First-principles data

Calculations on Au2CdSiS4 (I-42m, tetragonal) (pressurized to 4 GPa) with PBE0@PBE yield a calculated minimum direct band gap of 1.815 eV.

Calculations on CdAs2 (I4_122, tetragonal) (+3% biaxial strain parallel to (001)) with PBEsol (remark: doubtful: the gap is so narrow that the bands may be crossed or inverted) yield a calculated minimum direct band gap of 0.626 eV.

Calculations on ordered Si0.5Sn0.5 (Imm2, orthorhombic) (+1.2% biaxial strain parallel to (001)) with HSE06 yield a calculated minimum direct band gap of 0.175 eV.

Calculations on ordered KTa0.5Nb0.5O3 (R3m, rhombohedral) (pressurized to 4 GPa) with WC (remark: doubtful) yield a calculated minimum direct band gap of 1.730 eV.

Calculations on Ag2S (Pn-3m, cubic) with r2SCAN yield a calculated minimum direct band gap of 1.909 eV. In experiments on Ag2S (P21/c), the band gap is 1.1 eV (approximate).

Calculations on GeSiO4 (I-4m2) with LDA yield a calculated minimum direct band gap of 4.069 eV.

Calculations on ZrGeSi4N8 (R3m, rhombohedral) with GFN1-xTB (tight binding) yield a calculated minimum direct band gap of 1.581 eV.

With SCAN, we obtain for K2BiNbO6 (Fm-3m, cubic) a calculated minimum direct band gap of 0.371 eV.

Calculations on ordered AlSe0.5S0.5 (Pmn2_1, orthorhombic) with HSE06@PBE yield a calculated minimum direct band gap of 2.445 eV.

With PBE, we obtain for InAl3As4 (R3m) (+1.6% biaxial strain in the (0001) plane) a calculated minimum direct band gap of 0.709 eV.

Calculations on a sheet of Tl4O3 (+1% biaxial strain in its plane) with vdW-DF-cx yield a calculated minimum direct band gap of 1.258 eV.

With r2SCANh, we obtain for Sc3InGa2N6 (P3m1, trigonal) a calculated minimum direct band gap of 2.712 eV.